Cs2HgCdCl6 (Fm-3m) by r2SCAN+rVV10 -> V/N 28.9 Å^3/atom
CrWO4 (I4_1md) by r2SCAN -> V/N 10.6 Å^3/atom